Relaxed structures from a DFT study of Ni on Ga's site at the Ga core of the perfect 60° dislocation in GaP (F-43m)

They can include metastable forms and reference structures, such as a clean host or a free molecule. Learned potentials proposed many of the starting structures, and made any amorphous part.

The defect in the dipole's cell (Ga287NiP288, charge -1), relaxed in r2SCAN:
576
Lattice="18.2202 -18.9769 -0.8794 21.7806 18.9769 0.4988 0 0 15.4207" pbc="T T T"
P 23.908 -0.408 -0.214
Ga 26.087 0.411 -0.174
P 22.131 -3.562 -0.005
Ga 17.629 -2.761 -0.017
Ga 24.35 -2.753 0.007
P 20.071 -6.718 0.143
Ga 22.289 -5.929 0.122
P 15.477 -3.595 0.067
P 19.836 -16.214 0.197
Ga 22.129 -15.416 0.194
P 22.291 -13.044 0.22
Ga 24.566 -12.285 0.235
Ga 17.863 -12.243 0.25
P 17.907 -9.881 0.248
P 24.615 -9.89 0.211
Ga 20.123 -9.084 0.203
Ga 26.87 -9.087 0.249
P 26.867 -6.673 0.183
Ga 15.641 -5.941 0.203
Ga 29.114 -5.788 0.245
P 29.126 -3.361 0.162
Ga 15.489 -15.404 0.26
P 15.647 -13.045 0.311
P 10.657 -0.649 0.263
Ga 13.532 -9.099 0.364
P 13.474 -6.773 0.364
Ga 11.181 -2.919 0.39
P 11.337 -9.871 0.487
Ga 31.502 -2.683 0.463
Ga 9.104 -6.124 0.592
P 38.836 -0.418 0.647
P 6.881 -6.778 0.697
P 9.092 -3.836 0.711
Ga 34.393 0.49 0.716
Ga 4.969 -2.75 0.847
P 31.929 -0.343 0.772
Ni 29.681 0.651 0.821
P 35.036 2.791 0.827
Ga 33.129 6.796 0.929
P 5.501 -0.43 1.039
Ga 7.856 0.299 1.046
Ga 1.132 0.42 1.017
Ga 30.892 3.869 0.959
P 30.908 6.157 1.025
P 8.484 2.629 1.107
P 28.903 2.769 1.074
Ga 28.668 9.884 1.129
Ga 10.913 3.315 1.229
P 10.882 5.769 1.21
Ga 26.525 6.789 1.207
P 13.133 9.075 1.229
P 26.47 9.119 1.222
Ga 24.52 3.578 1.349
P 24.359 5.936 1.301
Ga 13.13 6.652 1.279
P 19.877 9.077 1.329
Ga 15.386 9.875 1.302
Ga 22.095 9.879 1.307
P 22.142 12.243 1.338
P 15.439 12.269 1.309
Ga 24.358 13.06 1.3
P 15.635 2.728 1.408
P 22.355 2.747 1.448
Ga 17.855 3.54 1.436
P 17.704 5.912 1.356
Ga 19.925 6.708 1.352
Ga 17.708 13.037 1.353
P 17.884 15.409 1.418
P 24.521 15.419 1.38
Ga 20.171 16.211 1.426
P 13.871 -0.506 1.495
P 27.655 -0.23 1.594
Ga 16.026 0.37 1.589
P 20.563 -0.416 1.677
Ga 22.747 0.395 1.667
P 18.77 -3.565 1.932
Ga 20.961 -2.764 1.895
P 25.593 -3.504 1.962
Ga 14.35 -2.804 1.977
Ga 27.826 -2.565 1.991
Ga 18.771 -15.406 2.132
Ga 21.188 -12.245 2.148
P 21.242 -9.873 2.133
Ga 23.483 -9.087 2.129
P 16.751 -6.731 2.131
P 23.453 -6.706 2.064
Ga 18.943 -5.924 2.063
Ga 25.69 -5.884 2.084
P 16.52 -16.231 2.17
P 18.946 -13.041 2.17
P 27.995 -9.927 2.195
Ga 16.814 -9.082 2.181
P 30.257 -6.634 2.205
Ga 14.6 -12.22 2.253
P 14.618 -9.882 2.278
Ga 12.371 -6.02 2.309
P 12.256 -3.7 2.295
Ga 10.226 -9.149 2.437
Ga 32.538 -5.883 2.351
P 32.663 -3.492 2.397
P 10.201 -6.844 2.494
Ga 35.002 -2.75 2.462
Ga 5.839 -5.966 2.649
P 35.465 -0.403 2.586
Ga 37.786 0.409 2.575
P 5.922 -3.628 2.749
Ga 8.135 -2.968 2.678
Ga 31.144 0.86 2.686
Ga 34.096 3.681 2.779
P 34.176 6.005 2.843
P 2.176 -0.401 2.935
P 31.882 3.06 2.888
P 8.753 -0.701 2.999
Ga 4.476 0.409 2.964
P 4.999 2.747 2.998
Ga 7.357 3.471 3.03
Ga 27.768 3.628 2.958
P 7.462 5.867 3.049
Ga 29.8 6.842 2.977
P 29.773 9.152 3.035
P 27.647 5.98 3.08
Ga 9.75 6.62 3.117
Ga 12.007 9.915 3.137
P 12.177 2.611 3.195
P 14.309 5.883 3.229
Ga 23.25 6.724 3.229
P 16.52 9.078 3.237
P 23.192 9.084 3.225
Ga 25.385 9.904 3.16
P 25.411 12.248 3.212
Ga 12.622 0.241 3.314
P 25.644 2.774 3.259
Ga 14.418 3.492 3.296
P 21.053 5.918 3.283
Ga 16.55 6.694 3.271
Ga 18.761 9.866 3.257
P 18.816 12.24 3.276
Ga 21.058 13.04 3.274
P 21.24 15.405 3.34
Ga 23.49 16.234 3.322
Ga 26.228 0.449 3.393
P 19.024 2.749 3.384
Ga 21.219 3.554 3.353
P 17.211 -0.421 3.563
P 24.009 -0.391 3.578
Ga 19.393 0.393 3.559
P 22.142 -3.552 3.849
Ga 17.628 -2.762 3.837
Ga 24.363 -2.742 3.837
P 15.475 -3.597 3.923
Ga 22.131 -15.414 4.047
P 20.075 -6.714 3.998
P 26.879 -6.655 4.036
Ga 22.295 -5.922 3.974
P 29.15 -3.314 4.003
P 19.839 -16.213 4.05
Ga 15.491 -15.411 4.111
P 22.294 -13.041 4.074
Ga 24.569 -12.28 4.089
Ga 17.864 -12.244 4.105
P 17.908 -9.881 4.103
P 24.621 -9.884 4.066
Ga 20.125 -9.081 4.058
Ga 26.876 -9.075 4.102
Ga 15.639 -5.944 4.058
Ga 29.129 -5.759 4.099
P 10.656 -0.65 4.118
P 15.647 -13.05 4.165
Ga 13.527 -9.105 4.22
P 13.472 -6.778 4.22
Ga 11.18 -2.919 4.245
P 11.33 -9.877 4.346
Ga 31.548 -2.615 4.309
Ga 9.102 -6.125 4.448
P 38.842 -0.417 4.486
P 32.077 -0.252 4.535
Ga 34.447 0.453 4.52
P 6.88 -6.78 4.553
P 9.091 -3.837 4.566
Ga 4.967 -2.75 4.702
P 35.046 2.77 4.675
Ga 33.118 6.789 4.793
P 5.499 -0.43 4.894
Ga 7.855 0.299 4.902
Ga 1.136 0.421 4.865
Ga 30.896 3.849 4.862
P 30.893 6.14 4.896
P 8.484 2.629 4.963
P 28.762 2.995 4.978
Ga 26.531 6.765 5.014
Ga 28.667 9.883 4.982
Ga 10.914 3.316 5.085
P 10.882 5.77 5.065
P 24.363 5.927 5.146
Ga 13.13 6.653 5.135
P 13.133 9.077 5.085
P 26.473 9.102 5.06
Ga 24.519 3.569 5.176
P 17.705 5.913 5.211
Ga 19.926 6.707 5.206
P 19.878 9.077 5.184
Ga 15.387 9.876 5.157
Ga 22.096 9.878 5.159
P 22.141 12.243 5.193
P 15.442 12.27 5.161
Ga 17.71 13.04 5.205
Ga 24.358 13.059 5.155
P 24.519 15.418 5.235
P 15.636 2.728 5.262
P 22.355 2.745 5.287
Ga 17.856 3.541 5.287
P 17.886 15.413 5.261
Ga 20.174 16.213 5.275
P 13.87 -0.506 5.351
Ga 16.025 0.37 5.443
P 20.585 -0.415 5.508
P 27.199 -0.355 5.52
Ga 22.779 0.398 5.458
Ga 20.962 -2.764 5.744
P 18.771 -3.564 5.785
P 25.588 -3.514 5.818
Ga 14.35 -2.804 5.831
P 23.452 -6.707 5.918
Ga 18.943 -5.924 5.916
Ga 25.69 -5.894 5.94
Ga 27.847 -2.656 5.871
Ga 29.063 0.887 5.89
P 16.528 -16.23 6.022
Ga 18.776 -15.406 5.986
P 18.949 -13.041 6.024
Ga 21.19 -12.244 6.002
P 21.243 -9.873 5.988
P 27.997 -9.921 6.049
Ga 16.811 -9.085 6.035
Ga 23.485 -9.088 5.983
P 16.751 -6.733 5.985
Ga 14.597 -12.229 6.107
P 14.616 -9.889 6.132
P 30.262 -6.621 6.059
Ga 12.371 -6.019 6.164
Ga 32.544 -5.871 6.198
P 12.256 -3.7 6.15
P 32.687 -3.475 6.239
Ga 10.225 -9.146 6.295
P 10.2 -6.841 6.35
Ga 35.028 -2.745 6.316
P 35.508 -0.403 6.422
Ga 37.809 0.408 6.422
Ga 5.838 -5.968 6.504
Ga 8.134 -2.968 6.534
P 5.92 -3.629 6.605
Ga 31.337 0.711 6.601
Ga 34.096 3.657 6.625
P 31.9 2.979 6.744
P 34.175 5.985 6.696
P 2.171 -0.399 6.79
Ga 4.473 0.411 6.819
Ga 29.801 6.853 6.844
P 8.752 -0.701 6.855
P 5 2.748 6.852
Ga 7.357 3.472 6.885
Ga 27.661 3.766 6.914
P 7.463 5.87 6.903
P 29.772 9.16 6.894
P 27.612 6.075 6.959
Ga 9.751 6.624 6.972
Ga 12.009 9.922 6.992
Ga 25.39 9.89 7.007
P 12.178 2.611 7.05
P 25.589 2.791 7.141
P 14.311 5.883 7.084
P 21.057 5.914 7.135
Ga 16.552 6.694 7.126
Ga 23.254 6.721 7.08
P 16.521 9.08 7.093
P 23.193 9.08 7.077
Ga 18.761 9.869 7.112
P 18.815 12.243 7.131
P 25.412 12.238 7.063
Ga 21.057 13.042 7.129
Ga 12.621 0.241 7.169
P 19.027 2.747 7.235
Ga 14.421 3.492 7.151
Ga 21.222 3.549 7.204
P 21.237 15.408 7.195
Ga 23.487 16.236 7.176
P 17.22 -0.422 7.411
Ga 19.405 0.393 7.4
Ga 26.003 0.461 7.396
P 23.869 -0.421 7.464
P 22.131 -3.565 7.704
Ga 17.628 -2.763 7.69
Ga 24.351 -2.762 7.7
Ga 22.289 -5.932 7.83
P 15.476 -3.598 7.777
P 19.841 -16.213 7.905
Ga 22.132 -15.414 7.903
P 22.295 -13.041 7.929
Ga 24.57 -12.28 7.944
P 24.622 -9.883 7.921
Ga 20.123 -9.085 7.913
P 20.07 -6.72 7.852
P 26.881 -6.655 7.894
Ga 15.638 -5.945 7.912
P 29.169 -3.304 7.88
Ga 15.498 -15.413 7.965
P 15.649 -13.053 8.02
Ga 17.864 -12.246 7.959
P 17.907 -9.884 7.958
Ga 26.878 -9.077 7.959
Ga 29.134 -5.763 7.959
P 10.654 -0.649 7.974
Ga 13.525 -9.109 8.074
P 13.471 -6.78 8.074
Ga 11.18 -2.918 8.1
P 11.329 -9.884 8.199
Ga 31.611 -2.638 8.179
Ga 9.102 -6.124 8.304
P 6.879 -6.777 8.41
P 9.09 -3.836 8.422
P 38.839 -0.413 8.351
P 32.255 -0.321 8.446
Ga 34.543 0.427 8.391
P 35.06 2.762 8.527
Ga 4.965 -2.749 8.556
Ga 33.118 6.78 8.643
P 5.496 -0.429 8.749
Ga 1.133 0.421 8.725
Ga 30.899 3.823 8.696
P 30.895 6.12 8.745
Ga 7.853 0.3 8.757
P 8.483 2.63 8.818
P 28.739 3.031 8.841
Ga 28.665 9.886 8.843
Ga 10.914 3.316 8.94
P 10.883 5.771 8.919
Ga 26.51 6.794 8.914
P 13.135 9.079 8.939
P 26.465 9.122 8.931
P 24.349 5.939 9.014
Ga 13.132 6.654 8.989
P 19.879 9.077 9.038
Ga 15.387 9.882 9.01
Ga 22.098 9.877 9.014
P 22.14 12.243 9.047
P 15.44 12.279 9.015
Ga 24.358 13.057 9.007
P 15.641 2.727 9.116
Ga 17.862 3.538 9.144
Ga 24.49 3.586 9.07
P 17.709 5.911 9.065
Ga 19.93 6.706 9.061
Ga 17.711 13.043 9.062
P 17.889 15.416 9.124
P 24.517 15.418 9.089
Ga 20.176 16.216 9.134
P 13.875 -0.506 9.204
P 22.335 2.746 9.157
Ga 16.033 0.369 9.295
P 20.544 -0.423 9.378
P 27.164 -0.344 9.39
Ga 22.717 0.398 9.358
P 18.766 -3.569 9.64
Ga 20.956 -2.77 9.603
Ga 29.063 0.881 9.626
P 25.577 -3.517 9.678
Ga 14.351 -2.805 9.686
Ga 27.829 -2.655 9.728
Ga 18.779 -15.406 9.842
P 21.243 -9.874 9.843
Ga 23.484 -9.091 9.839
P 16.747 -6.736 9.84
P 23.449 -6.71 9.774
Ga 18.939 -5.929 9.772
Ga 25.687 -5.899 9.797
P 16.534 -16.231 9.878
P 18.95 -13.041 9.879
Ga 21.191 -12.246 9.857
P 27.997 -9.924 9.905
Ga 16.809 -9.088 9.89
P 30.263 -6.626 9.918
Ga 14.596 -12.233 9.96
P 14.614 -9.892 9.987
Ga 12.371 -6.02 10.018
P 12.256 -3.7 10.004
Ga 10.225 -9.148 10.148
Ga 32.547 -5.882 10.065
P 32.69 -3.49 10.127
P 10.2 -6.843 10.204
Ga 35.033 -2.75 10.186
P 35.524 -0.409 10.327
Ga 37.818 0.406 10.302
Ga 5.837 -5.962 10.359
Ga 8.134 -2.966 10.389
Ga 31.322 0.701 10.384
P 5.92 -3.624 10.459
Ga 34.094 3.651 10.47
P 34.174 5.979 10.548
P 31.897 2.965 10.586
P 8.754 -0.7 10.71
P 2.166 -0.399 10.651
Ga 4.47 0.41 10.676
P 4.997 2.748 10.709
Ga 7.356 3.472 10.74
Ga 29.803 6.841 10.697
P 29.773 9.151 10.747
Ga 27.672 3.74 10.828
P 7.462 5.869 10.759
P 27.617 6.059 10.831
Ga 9.751 6.621 10.827
Ga 12.009 9.917 10.847
P 12.179 2.611 10.904
P 14.312 5.882 10.938
P 16.521 9.08 10.945
P 23.19 9.084 10.937
Ga 25.382 9.905 10.874
P 25.409 12.249 10.922
Ga 12.625 0.241 11.023
P 25.585 2.797 11.013
Ga 14.422 3.492 11.005
P 21.053 5.916 10.997
Ga 16.553 6.694 10.979
Ga 23.248 6.724 10.952
Ga 18.762 9.869 10.967
P 18.815 12.245 10.988
Ga 21.057 13.043 10.985
Ga 23.486 16.235 11.033
P 19.026 2.748 11.099
Ga 21.22 3.552 11.08
P 21.236 15.41 11.054
P 17.212 -0.423 11.274
P 23.868 -0.417 11.328
Ga 19.393 0.393 11.275
Ga 26.004 0.474 11.29
Ga 17.627 -2.764 11.547
P 15.475 -3.599 11.632
P 22.127 -3.565 11.561
Ga 24.345 -2.759 11.565
P 20.069 -6.72 11.708
Ga 22.287 -5.932 11.686
P 29.147 -3.315 11.732
P 19.836 -16.213 11.765
Ga 15.499 -15.413 11.816
Ga 22.13 -15.416 11.761
P 22.293 -13.042 11.785
Ga 24.568 -12.283 11.8
Ga 17.864 -12.246 11.813
P 17.906 -9.884 11.813
P 24.619 -9.887 11.777
Ga 20.122 -9.086 11.768
Ga 26.875 -9.082 11.815
P 26.875 -6.662 11.75
Ga 15.638 -5.946 11.768
Ga 29.126 -5.772 11.815
P 10.658 -0.648 11.828
P 15.65 -13.052 11.874
Ga 13.524 -9.109 11.928
P 13.47 -6.781 11.929
Ga 11.181 -2.917 11.954
Ga 31.567 -2.641 12.047
P 11.328 -9.886 12.051
Ga 9.103 -6.123 12.157
P 38.834 -0.415 12.23
P 6.88 -6.774 12.261
P 9.091 -3.835 12.276
P 32.133 -0.295 12.31
Ga 34.477 0.437 12.261
Ga 4.966 -2.749 12.413
P 35.06 2.763 12.376
Ga 30.899 3.802 12.545
Ga 33.114 6.777 12.494
P 5.498 -0.429 12.604
Ga 7.855 0.299 12.612
Ga 1.131 0.42 12.591
P 30.895 6.106 12.597
P 8.483 2.629 12.673
P 28.768 2.955 12.725
Ga 28.666 9.889 12.693
Ga 10.914 3.315 12.794
P 10.882 5.769 12.774
Ga 13.131 6.65 12.843
Ga 26.513 6.795 12.776
P 13.135 9.073 12.793
P 26.467 9.124 12.787
P 17.705 5.913 12.921
P 24.355 5.935 12.876
Ga 19.926 6.708 12.921
P 19.877 9.078 12.895
Ga 15.389 9.872 12.866
Ga 22.095 9.881 12.872
P 22.14 12.245 12.903
P 15.443 12.266 12.875
Ga 17.711 13.04 12.923
Ga 24.357 13.061 12.867
P 24.518 15.42 12.946
P 15.637 2.728 12.973
P 22.352 2.749 13.024
Ga 17.857 3.54 13.002
Ga 24.517 3.578 12.966
P 17.886 15.414 12.994
Ga 20.173 16.214 12.996
P 13.872 -0.506 13.061
P 20.561 -0.417 13.243
Ga 16.027 0.37 13.155
Ga 22.743 0.401 13.237
P 27.141 -0.357 13.257
P 18.768 -3.565 13.497
P 25.572 -3.522 13.535
Ga 14.351 -2.804 13.542
Ga 20.958 -2.766 13.462
P 23.445 -6.713 13.63
Ga 18.942 -5.925 13.628
Ga 27.824 -2.658 13.59
P 16.515 -16.23 13.74
Ga 18.768 -15.408 13.701
P 18.945 -13.042 13.735
Ga 21.187 -12.248 13.713
P 21.24 -9.876 13.699
Ga 16.814 -9.082 13.745
Ga 23.481 -9.093 13.694
P 16.75 -6.731 13.696
Ga 25.681 -5.902 13.653
Ga 14.605 -12.219 13.814
P 14.619 -9.882 13.842
P 27.994 -9.929 13.761
P 30.257 -6.639 13.771
Ga 12.372 -6.018 13.873
Ga 32.539 -5.891 13.915
P 12.256 -3.699 13.859
Ga 28.938 0.901 13.863
Ga 10.229 -9.145 14.001
P 32.67 -3.501 13.977
Ga 35.005 -2.747 14.047
P 10.202 -6.84 14.058
Ga 5.839 -5.965 14.215
Ga 8.136 -2.967 14.244
P 35.447 -0.397 14.204
Ga 37.776 0.409 14.166
P 5.922 -3.627 14.315
Ga 31.356 0.777 14.285
Ga 34.128 3.682 14.314
P 31.94 3.018 14.444
P 34.186 6.003 14.401
P 2.175 -0.401 14.507
Ga 4.475 0.41 14.532
Ga 29.803 6.856 14.542
P 8.754 -0.7 14.565
P 4.998 2.747 14.564
Ga 7.356 3.47 14.595
P 7.461 5.867 14.614
P 29.776 9.163 14.596
Ga 27.749 3.747 14.722
P 27.626 6.062 14.683
Ga 9.749 6.619 14.682
Ga 12.007 9.911 14.7
Ga 25.385 9.902 14.731
P 12.177 2.611 14.76
P 14.31 5.882 14.794
Ga 16.55 6.693 14.837
Ga 23.249 6.729 14.805
P 16.52 9.077 14.803
P 23.19 9.087 14.792
Ga 18.761 9.867 14.823
P 18.816 12.24 14.845
P 25.411 12.247 14.778
Ga 21.057 13.04 14.842
Ga 12.623 0.241 14.879
P 25.649 2.768 14.876
Ga 14.419 3.492 14.861
Ga 21.219 3.552 14.934
P 21.054 5.917 14.852
P 21.239 15.406 14.91
Ga 23.489 16.235 14.89
P 19.023 2.75 14.954
P 17.214 -0.42 15.13
Ga 19.396 0.395 15.131
